Simulation summary

Compound & Symmetry & Case & Functional & Remark & Result \\
\hline
Co3(BO3)2 & Pnnm & (010) surface, ending in O over half a plane of B, 2 O and 3 Co, from the bulk band edges & HSE06 & - & VBM depth below vacuum 8.69 eV \\
C$_{6}$H$_{5}$K$_{2}$NaO$_{7}$ & P$\bar{1}$ & $\mathrm{V_{C}}$, Wyckoff position 2i (0.33, 0.95, 0.78), chemical potentials set by the decomposition products & r2SCAN+rVV10 with HSE06 band edges & further charges may be stable & defect formation energy E^f for a mid-gap Fermi level 0.85 eV \\
O$_{5}$Sn$_{2}$W (110) surface & P2$_{1}$/c & terminated by SnO over O, a half-occupied layer of Sn$_{2}$O$_{2}$ and SnWO, from the bulk band edges & HSE06 & - & VBM depth below vacuum 6.19 eV \\
Ag$_{2}$AlInSe$_{4}$ & I$\bar{4}$ & $\mathrm{In_{Ag}}$, 2a position (0, 0, 0), optimal growth conditions for forming this defect & r2SCAN+rVV10 with HSE06 band edges & - & charge-state +2 formation energy (E$_{F}$ at the VB maximum) -0.94 eV; charge-state 0 formation energy (E$_{F}$ at the VB maximum) 1.65 eV \\
B2 NiAl & Pm-3m & dilute Se solute & r²SCAN & it replaces Al & solution energy at the solubility limit 2.58 eV; solute relaxation volume 4.6 Å³ per solute atom \\
Ba$_{4}$O$_{12}$TiZr$_{3}$ (101) surface & P4/mmm & terminated by a half-occupied layer of BaO over ZrO$_{2}$, BaO and ZrO$_{2}$, from the bulk band edges & r²SCAN & - & VBM depth below vacuum 4.63 eV \\
GePd$_{3}$Y$_{4}$ (001) surface & Pmm2 & terminated by Y over Ge and, on the other side, terminated by Y over Pd, Pd, Y and Y & r²SCAN & - & average surface energy of the two slab faces 0.93 J/m²; directionally averaged mean tensile surface stress f 1.1 N/m \\
hexagonal Rb3Sb & P63/mmc & Te on Sb's site & r2SCAN+rVV10 with HSE06 band edges & - & (+1/0) level relative to the valence band maximum 0.63 eV; (+1/0) level's depth below the conduction band minimum 0.02 eV \\
Ag$_{2}$In$_{2}$S$_{5}$Zn & Cm & $\mathrm{In_{Zn}}$ & r2SCAN with HSE06 band edges & - & (+1/0) level relative to the valence band maximum 1.22 eV; (+1/0) level's depth below the conduction band minimum 0.02 eV \\
moskvinite KNa$_{2}$O$_{15}$Si$_{6}$Y & - & $\mathrm{N_{O}}$, Wyckoff site 8h, x = 0, y = 0.12, z = 0.41 & HSE06 & further charges may be stable & (0/-1) level relative to the valence band maximum 2.79 eV; (0/-1) level's depth below the conduction band minimum 3.91 eV \\
zinc-blende GaSb & F-43m & Zn on Ga's site next to interstitial H & HSE06 & - & total magnetization for charge state q = 0 0 μB \\
TaWB & Cmcm & (001) surface, ending in TaWB over TaWB & r²SCAN & - & shift of the outer Ta atoms toward the vacuum, relative to the slab midplane -0.08 Å; shift of the outer W atoms toward the vacuum, relative to the slab midplane -0.17 Å; shift of the outer B atoms toward the vacuum, relative to the slab midplane -0.12 Å \\